PBEsol ΔSCF on r²SCAN+rVV10 geometries predicts that an F atom (bonded to Xe) of intact adsorbed XeF2 on bare monoclinic HfO2(001) (coverage 0.95 per nm²) (remark: not checked against measurements; the surface is metastable, as it has a lower form; at best metastable, as a reacted form is lower; less sure, as electrons probably drifted into a level that the hole pulls down) has a F 1s core-level shift (CLS) from the line of F bound to Xe in gas-phase XeF2 of -1.02 eV. r²SCAN predicts that interstitial W at the Frank partial of vacancy type in Si (silicon) [#227] (Burgers vector 1/3⟨111⟩, line along ⟨110⟩, fault plane (111), core structure: 5/7 ring, with every atom fourfold, one defect per 15.4 Å of line) (remark: this method missed its lab check) has a binding energy to the dislocation in charge state 0 (positive = attractive) of 1.53 eV and a binding energy to the dislocation in charge state +1 (positive = attractive) of 1.41 eV. optB88-vdW on rev-vdW-DF2 geometries gives an ordered monolayer of the sulfonic acid C6H6O3S (R-SO3H → RSO3* + ½ H2, R = phenyl) on bare Au(111) (3.92 molecules per nm², 2 per cell) (remark: this kind of calculation missed its lab check; such changes were mostly too negative; noisy by about 0.05 eV; without the herringbone reconstruction) a WF shift vs. uncoated substrate of -1.52 eV. HSE predicts that Ru_Ti in tetragonal strontium titanate [#140] (charge +2, spin 1, about C1 symmetry, nucleus: O with 1 Ti at 1.96 Å, 1 Ru at 1.97 Å and 2 Sr at 2.72 to 2.76 Å, 1.97 Å from the atom with the most spin) (remark: some of the distortion may be the host's own) has a PAW-sphere p spin population of the atom of 0.062 electrons. TASK gives a Ga vacancy near the interface of SiO2 on polar GaN (0.6 Å into the GaN from interface 1, the Ga face, (0001), of GaN against SiO2, at a site bonded to 3 N + 1 O) (remark: one site in one model; a nearby site is lower; a lower state of another sort isn't counted; includes a wider rearrangement of the stack; the same calculation in HSE06 missed its lab check) a U_eff = E(q+1) + E(q−1) − 2E(q) at q = -2 of 0.89 eV. r²SCAN predicts that S_Ru in Ru (ruthenium) [#194] (96-site supercell) has a QTAIM atomic charge q(S) of -0.54 e, a shortest sulfur-ruthenium distance of 2.36 Å, an off-center displacement of S of 0.48 Å, a number of atoms in the first coordination shell around S of 6, an Ω_rel of 1.4 Å3 and a lowest principal component of the defect's elastic dipole of 1.6 eV. ωB97M-V//r²SCAN+rVV10 with a CCSD(T) cluster correction gives the ligand transfer F* + AlF(CH3)2 → CH3* + AlF2(CH3), which hands CH3 to a top Si atom (originally bonded to 3 O and 1 F) on (101) surface of α-cristobalite SiO2 with 4.9 F/nm² (1.63 nm² cell) (remark: not checked against measurements) an adsorption energy before reaction (negative if bound) of -0.57 eV, an overall reaction energy, separated reactants to separated products of -0.63 eV, a final-state energy before desorption, relative to the separated reactants of -1.22 eV and an energy change on desorption of the gaseous product of 0.59 eV. CCSD(T)//ωB97X-D3(BJ) gives the gas-phase ligand exchange In(CH3)3 + Si(CH3)3(N(CH3)2) → In(N(CH3)2)(CH3)2 + Si(CH3)4 (remark: not checked against measurements) a heat of reaction ΔH at 298 K of 6.2 kJ/mol.